First-principles data

HSE run on barium strontium calcium selenide (Ba2SrCaSe4) (#10) finished: calculated electronic band gap = 2.80 eV